DFT results

crystal	symmetry	system	functional	remark	surface energy referenced to the bulk and molecular H₂ [J m-2]
4H-SiC	P63mc	(10-10) surface, 5.4 Å film, hydrogen-capped	PET-MAD-S 1.6 (machine-learned potential)	-	0.082
SnGeSi₄(010) surface	Cm	6.0 Å film, hydrogen-capped	PET-OMAD-S (machine-learned potential)	-	0.193
germanium(110) surface	-	18.3 Å film, hydrogen-capped	PET-MAD-S 1.6 (machine-learned potential)	-	0.448
ordered Sn₀.₂₅Si₀.₇₅(010) surface	Fmm2	19.3 Å film, hydrogen-capped	optB88-vdW	-	0.314
hexagonal diamond silicon(0001) surface	-	9.5 Å film, hydrogen-capped	DFT-PBEsol	doubtful: it includes the strain energy of another functional's geometry	0.121
C	Fd-3m	(111) surface, 16.4 Å film, hydrogen-capped	DFT-PBEsol	-	-0.946
ordered Sn₀.₂₅Ge₀.₇₅(001) surface	C2/m	21.5 Å film, hydrogen-capped	DFT-r2SCAN	doubtful: it includes the strain energy of another functional's geometry	0.661
ordered Si₀.₅Ge₀.₅(0001) surface	P-6m2	12.9 Å film, hydrogen-capped	SCAN	-	0.308
ordered Sn₀.₂₅Si₀.₂₅Ge₀.₅(001) surface	C2/m	7.1 Å film, hydrogen-capped	DFT (LDA)	doubtful: it includes the strain energy of another functional's geometry	0.401
α-tin(110) surface	Fd-3m	11.8 Å film, hydrogen-capped	AM05	-	0.367
ordered Sn₀.₅Ge₀.₂₅Si₀.₂₅(11-20) surface	R3m	8.7 Å film, hydrogen-capped	DFT-PBEsol	doubtful: it includes the strain energy of another functional's geometry	0.356
SnGe	F-43m	(110) surface, 8.8 Å film, hydrogen-capped	RPBE	doubtful: it includes the strain energy of another functional's geometry	0.314